When the reaction [C2H5O]* + Mo(cht)(CO)3 → [C2H5O]Mo(cht)(CO)2* + CO (Mo(cht)(CO)3 = tricarbonyl(cycloheptatriene)molybdenum) at a full inhibitor layer of ethanol (bound by EtOH → C2H5O* + ½ H2; 6.7 per nm²) on TiN(100) (clean surface) (surface cell area 1.78 nm²) is calculated with r²SCAN+rVV10 (remark: not checked against measurements; from a constrained structure, not a true saddle), the energy of the transition state with respect to the separated reactants is 4.17 eV.

We ran r²SCAN+rVV10 on the reaction O-H* + HfCl4 → O-HfCl3* + HCl at a full inhibitor layer of isopropanol (bound by iPrOH + OH* → C3H7O* + H2O; 5.0 per nm²) on a-HfO2 with a surface OH coverage of 6.7 per nm² (surface cell area 1.19 nm²) (remark: not checked against measurements; from a constrained structure, not a true saddle; one patch of a glass that a learned potential made) and found that its energy of the transition state with respect to the separated reactants is 1.82 eV, its surface reaction barrier starting from the adsorbed state is 2.27 eV and its change in transition-state energy due to the inhibitor (inhibited − uninhibited, most favorable site on each) is 3.46 eV.

We ran optB88-vdW//r²SCAN+rVV10 on the reaction Hf(NMe2)4 → Hf(NMe2)3* + NMe2* (Hf(NMe2)4 = tetrakis(dimethylamido)hafnium) at a full inhibitor layer of octylphosphonic acid (bound by OctPO3H2 → PC8H18O3* + ½ H2; 5.7 per nm²), less one molecule per cell, on bare ruthenium(0001) (surface cell area 1.57 nm²) (remark: not checked against measurements; a surface atom is drawn up, over an unknown barrier; from a constrained structure, not a true saddle; the reference layer relaxed to a lower form) and found that its energy of the transition state with respect to the separated reactants is 7.60 eV, its surface reaction barrier starting from the adsorbed state is 8.61 eV and its change in transition-state energy due to the inhibitor (inhibited − uninhibited, most favorable site on each) is 10.16 eV.

We ran HSE06-D3(BJ)//r²SCAN+rVV10 on the reaction [C6H5N]H* + Ru(EtCp)2 → [C6H5N]Ru(EtCp)* + EtCpH (Ru(EtCp)2 = bis(ethylcyclopentadienyl)ruthenium) at a full inhibitor layer of aniline (bound by aniline → C6H6N* + H*; 1.4 per nm²), less one molecule per cell, on dried amorphous SiO2, with strained, exposed Si and 1.4 free OH per nm² (1.45 nm² cell) (remark: not checked against measurements; one patch of a glass that a learned potential made; the slab has a lower form) and found that its energy of the transition state with respect to the separated reactants is 1.95 eV, its reaction energy from the separated reactants to the adsorbed products is 0.94 eV and its reaction energy from the separated reactants to the separated products is 2.11 eV.